{"compound": "otherwise clean (10-10)-oriented GaN surface", "system": "reaction H2O(g) + Cl* → OH* + HCl(g) (exchange with a surface group; the molecule's H atom bonds to the surface group's Cl atom, and the rest of the molecule stays on the surface) at a surface Ga atom, adjacent N-H group, surface supercell of 1.32 nm²", "method": "r2SCAN+rVV10", "zero-point correction to the adsorption energy before reaction [eV]": 0.09, "zero-point correction to the reaction energy (from the separated reactants to the separated products) [eV]": -0.06}
{"compound": "amorphous In-Zn oxide (In:Zn = 1:3)", "system": "O atom (bonded to 1 In and 2 Zn; to 1 In and 3 Zn without the defect; 3.06 Å from the defect) at an O vacancy with one H 3.0 Å away (charge -1; as H on metal; the missing O was bonded to 1 In and 3 Zn; the metals nearest to the vacant site are Zn at 1.4 Å, Zn at 1.5 Å, In at 2.1 Å, Zn at 2.5 Å and Zn at 3.2 Å)", "method": "LAK on r2SCAN geometries", "remark": "such values missed their lab check; a learned potential made the glass; it may ionize in a larger cell; metals trap two of the electrons, and in HSE06 such forms are almost never as stable as charge +1", "quadrupole coupling C_Q of ¹⁷O [MHz]": 3.20}
{"compound": "aqueous Ge–Si oxidation reaction between Br2 and the GeH2(SiH3)–SiH3 molecular cluster model of SiGe", "system": "3 additional explicit water molecules, 1 M etchant, single-step oxidation", "method": "PBE0-D3(BJ)/SMD//B3LYP-D4", "remark": "this method missed its lab check", "Gibbs energy of the reactant complex relative to the separated reactants (25 °C) [kJ/mol]": 30.5, "Gibbs energy of the transition state relative to the separated reactants (Ge-Br forms, Si-Br forms, Ge-Si breaks and Br-Br breaks, 25 °C) [kJ/mol]": 81.1, "Gibbs energy of the product complex relative to the separated reactants (25 °C) [kJ/mol]": -242.7}
{"compound": "4H-SiC", "space_group": "P63mc", "system": "C on Si's site next to Mg on Si's site, 4H polytype, charge -2, C1 symmetry, local vibrational mode: the 3rd highest of 4, mostly of atoms other than the defect's C, in a phonon gap", "method": "DFT-r2SCAN", "remark": "its lab check passed, but had no case like this", "harmonic wavenumber [cm-1]": 666, "harmonic wavenumber (¹³C in place of ¹²C at the defect's C) [cm-1]": 664, "harmonic wavenumber (¹³C in place of ¹²C at a C 1.59 Å from the defect's C) [cm-1]": 657}
{"compound": "transition state for gas-phase oxidative addition of N2H4 to RhH(CO)3 to give RhH(NH2)2(CO)3", "system": "singlet pathway", "method": "ωB97X-D3(BJ)", "remark": "spin-contaminated", "N-N distance (breaking bond) [Å]": 2.03, "N-N Mayer bond order (breaking bond)": 0.48, "Rh-N distance (shorter forming bond) [Å]": 2.00, "Rh-N Mayer bond order (shorter forming bond)": 0.65, "Rh-N distance (longer forming bond) [Å]": 2.39, "Rh-N Mayer bond order (longer forming bond)": 0.54}
{"compound": "gas-phase adduct of Mo(OH)3Cl with H2O preceding protonolysis to Mo(OH)4 and HCl", "system": "total spin 1", "method": "ωB97X-D3(BJ)", "Mo-Cl distance (bond that the reaction breaks) [Å]": 2.30, "Mo-Cl Mayer bond order (bond that the reaction breaks)": 0.90, "H-O distance (bond that the reaction breaks) [Å]": 0.97, "H-O Mayer bond order (bond that the reaction breaks)": 0.95, "Mo-O distance (bond that the reaction forms) [Å]": 2.28, "Mo-O Mayer bond order (bond that the reaction forms)": 0.33}
{"compound": "SiH2Cl on PF3-covered, Si-terminated NiSi2(111) (PF3 coverage 1.7 nm⁻²)", "system": "supercell area of 1.15 nm²", "method": "RPBE//rev-vdW-DF2", "remark": "the same calculation in rev-vdW-DF2 missed its lab check on clean surfaces; an adsorbed state may be short-lived", "formation energy (against SiH4(g), HCl(g) and H2(g)) [eV]": -1.07, "change in adsorption energy from the clean surface (positive if weaker) [eV]": -0.11}
{"compound": "h-BN", "space_group": "P63/mmc", "system": "Si on B's site next to interstitial H, at the measured lattice, charge 0, atom: Si with 1 H at 1.44 Å and 3 N at 1.68 Å, part of the defect", "method": "DFT-r2SCAN", "Bader charge of Si (ground state) [e]": 3.00}